Simulation summary

At the DFT (PBEsol) level, the solute Au on the (100) surface of Cu (Fm-3m) (unreconstructed, with the step along [011], on the vicinal (9 -1 1) surface with terraces 11.4 Å wide, one Au per 7.6 Å of step, with Au in place of a top-layer Cu atom at the step's foot) (remark: converged only to about 0.04 eV) shows a change in the work function from the clean surface's of 0.04 eV.
According to DFT (PBEsol), atomic N_ads on the (111) face of rhodium (Fm-3m) (hcp-hollow adsorption of N at a close-packed step (type B, triangular microfacet), binding to 1 Rh in the edge row and 2 in the terrace, N–N spacing 8.0 Å along the step, unreconstructed vicinal (332) with 12.3 Å terraces) (remark: converged only to about 0.04 eV) has a change in the work function from the clean surface's of 0.15 eV.